[HISS] silicon vacancy close to the interface between a SiO2 overlayer and 4H-SiC(1-100), at a depth of 3.8 Å in the 4H-SiC from interface 2, site bound to 4 C (remark: one site in one model; a metastable level in HSE06; the defect moves or rebonds away from this site; the same calculation in HSE06 missed its lab check): ε(0/-1) − E_VBM, 4H-SiC = 2.44 eV